| compound | case | method | remark | result |
|---|---|---|---|---|
| Al(100) without adsorbates | one impact of a neutral 25 eV Ar atom, launched straight down at a 0 K slab, toward a spot 0.1 Å from the highest Al atom, on a line 0.10 Å from a top Al and 1.90 Å from another Al 2.1 Å below the top, depths counted down from the highest host atom, negative values lying above it | r2SCAN molecular dynamics | one trajectory, not a mean | E_kin of the projectile at 1.2 fs 25.02 eV; E_kin of the projectile at 7.1 fs 24.95 eV; E_kin of the projectile at 13 fs 24.43 eV; E_kin of the projectile at 19.1 fs 22.32 eV; E_kin of the projectile at 26 fs 8.73 eV; E_kin of the projectile at 27.5 fs 5.45 eV |
| β-phase Si3N4(0001) with NH2 at 6.0 and NH at 6.0 per nm², following replacement of 6.0 NH2 per nm² with Cl | one impact of a neutral 50 eV Ar atom, normal incidence, aim point 0.1 Å from the highest-lying Si, line–atom distances 1.00 Å (Cl, 1.7 Å above top) and 0.10 Å (Si, 0.1 Å below top), 0 K slab, depth = distance below the highest host atom, negative when above | r2SCAN molecular dynamics | one trajectory, not a mean | E_kin of the projectile at 0.8 fs 50.01 eV; E_kin of the projectile at 5 fs 49.91 eV; E_kin of the projectile at 9.2 fs 48.92 eV; E_kin of the projectile at 13.4 fs 43.58 eV; E_kin of the projectile at 18.8 fs 28.10 eV; E_kin of the projectile at 25.3 fs 23.40 eV |
| reconstructed a-SiO2 surface with F | one impact of a neutral 25 eV H atom, perpendicular impact on a slab at 0 K, lateral offsets of 0.56 Å from F lying 1.4 Å below the uppermost host atom and 0.92 Å from Si lying 2.3 Å below it, depth negative above that atom | r2SCAN molecular dynamics | one trajectory, not a mean; a learned potential made the glass | E_kin of the projectile at 6.2 fs 19.14 eV; E_kin of the projectile at 7.2 fs 20.27 eV; E_kin of the projectile at 19.7 fs 13.30 eV; E_kin of the projectile at 26.8 fs 1.35 eV; E_kin of the projectile at 33 fs 13.89 eV; E_kin of the projectile at 50.6 fs 13.46 eV |
| clean TiN(100) | one impact of a neutral 35 eV Ar atom, incident normally, aim point 0.1 Å from the uppermost atom, N, path passing top-level N at 0.10 Å and Ti 2.2 Å below the top at 0.10 Å, slab at 0 K, depth is distance below the host's highest atom, negative above it | r2SCAN molecular dynamics | one trajectory, not a mean | E_kin of the projectile at 1 fs 35.03 eV; E_kin of the projectile at 6 fs 34.86 eV; E_kin of the projectile at 11 fs 33.68 eV; E_kin of the projectile at 16.3 fs 27.34 eV; E_kin of the projectile at 22.6 fs 14.53 eV; E_kin of the projectile at 25.4 fs 9.80 eV |
| rearranged form of bare monoclinic HfO2(001) | one impact of a neutral 25 eV Ar atom, incident along the normal, on a line that passes 1.65 Å from O 0.1 Å below the top and 1.17 Å from O 1.7 Å below the top, slab at 0 K, at the moment of the greatest force on the projectile | r2SCAN molecular dynamics | the total energy wasn't well conserved; one trajectory, not a mean | Ek(projectile) 12.93 eV |
| WS2 (monolayer) | one impact of a neutral 25 eV H atom, at normal incidence, trajectory 0.49 Å from the outermost S and 1.42 Å from W lying 1.6 Å below the top, 0 K substrate, depths referenced to the uppermost host atom, positive downward, negative above it | r2SCAN molecular dynamics | the pseudopotentials make the closest collision's repulsion too low; one trajectory, not a mean | E_kin of the projectile at 6.1 fs 22.85 eV; E_kin of the projectile at 7.4 fs 0.30 eV; E_kin of the projectile at 12.5 fs 16.03 eV; E_kin of the projectile at 19.3 fs 14.54 eV; E_kin of the projectile at 26.6 fs 14.21 eV; E_kin of the projectile at 32.6 fs 14.19 eV |
| W(110) without adsorbates | one impact of a neutral 50 eV Ar atom, normal incidence, impact parameters 1.57 and 1.69 Å to two top-layer W atoms, slab at 0 K, depth measured from the topmost host atom, positive inward | r2SCAN molecular dynamics | one trajectory, not a mean | E_kin of the projectile at 28.2 fs 20.63 eV; E_kin of the projectile at 34.9 fs 15.54 eV; E_kin of the projectile at 39.4 fs 1.51 eV; E_kin of the projectile at 49.1 fs 8.86 eV; E_kin of the projectile at 67.7 fs 11.98 eV; E_kin of the projectile at 92.3 fs 13.45 eV |
| Ru(0001) without adsorbates | one impact of a neutral 25 eV F atom, normally incident, aimed 0.77 Å from a top-layer Ru atom and 1.30 Å from one 2.0 Å deep, substrate temperature 0 K, depths relative to the highest substrate atom, negative above it | r2SCAN molecular dynamics | one trajectory, not a mean | E_kin of the projectile at 28.3 fs 17.46 eV; E_kin of the projectile at 33 fs 18.58 eV; E_kin of the projectile at 37.6 fs 18.54 eV; E_kin of the projectile at 46.8 fs 17.64 eV; E_kin of the projectile at 51.6 fs 16.94 eV |
| Si(100)-(2×1), with one H on each dimer atom | one impact of a neutral 25 eV H atom, incident along the normal, on a line that passes 1.92 Å from Si 1.2 Å below the top and 0.14 Å from Si 2.5 Å below the top, slab at 0 K, depths below the host's highest atom, negative above it | r2SCAN molecular dynamics | the pseudopotentials make the closest collision's repulsion too low; one trajectory, not a mean | E_kin of the projectile at 0.1 fs 25.05 eV; E_kin of the projectile at 1 fs 25.08 eV; E_kin of the projectile at 1.9 fs 25.13 eV; E_kin of the projectile at 2.9 fs 25.22 eV; E_kin of the projectile at 3.8 fs 25.36 eV; E_kin of the projectile at 4.7 fs 25.37 eV |
| bare Mo(110) | one impact of a neutral 50 eV Ar atom, incident at 75° from the normal, on a line that passes 1.83 Å from Mo at the top and 1.43 Å from Mo at the top, slab at 0 K, depths below the host's highest atom, negative above it | r2SCAN molecular dynamics | one trajectory, not a mean | E_kin of the projectile at 26 fs 49.79 eV; E_kin of the projectile at 30.2 fs 49.69 eV; E_kin of the projectile at 63.9 fs 47.41 eV; E_kin of the projectile at 76.9 fs 45.68 eV; E_kin of the projectile at 89.9 fs 47.08 eV; E_kin of the projectile at 119.9 fs 48.49 eV |
| clean MgO(100) | one impact of a neutral 50 eV Ar atom, incident along the normal, aimed at a point 0.1 Å from the middle of the widest gap between the top atoms, on a line that passes 1.40 Å from O at the top and 1.45 Å from Mg at the top, slab at 0 K, at the moment of the greatest force on the projectile | r2SCAN molecular dynamics | the total energy wasn't well conserved; one trajectory, not a mean | Ek(projectile) 26.45 eV |
| GaN(0001) surface with Cl at three-quarter coverage with respect to the top Ga layer | one impact of a neutral 50 eV Ar atom, incident along the normal, on a line that passes 1.65 Å from Cl 1.8 Å above the top and 1.91 Å from Cl 1.8 Å above the top, slab temperature 0 K, depth below the host's uppermost atom (above it counts as negative) | r2SCAN molecular dynamics | the total energy wasn't well conserved; one trajectory, not a mean | E_kin of the projectile at 0.8 fs 50.03 eV; E_kin of the projectile at 5 fs 49.93 eV; E_kin of the projectile at 9.2 fs 49.11 eV; E_kin of the projectile at 13.5 fs 45.66 eV; E_kin of the projectile at 18 fs 38.34 eV; E_kin of the projectile at 22.9 fs 32.56 eV |